Formula, Symmetry, Case, Functional, Quadrupole coupling eQVzz/h of ²⁷Al [MHz], Net spin on the atom (in its Voronoi cell) [electrons]
theta-Al2O3, C2/m, "N on O's site next to a vacancy of Al, charge -3, spin 1/2, on the Al site with 4 O at a mean 1.77 Å and the O site with 3 Al at a mean 1.83 Å, about Cs symmetry, nucleus: Al with 6 O at 1.84 to 1.97 Å, part of the defect, 3.87 Å from the atom with the most spin", PBEsol on HSE06 geometries, 5.04, 0.000
wurtzite AlN, -, "Be substitutional on Al (BeAl), charge 0, spin 1/2, about C3v symmetry, nucleus: Al with 4 N at 1.88 to 1.91 Å, 3.75 Å from the atom with the most spin, mean of 6 alike", DD-PBE0 on HSE06 geometries, 2.66, 0.000